{"compound": "monoclinic TiTaZr2Si4", "space_group": "Pm", "system": "2 + 2 superlattice", "method": "PET-MAD-S 1.6 (machine-learned potential)", "atomic volume [Å^3/atom]": 16.2}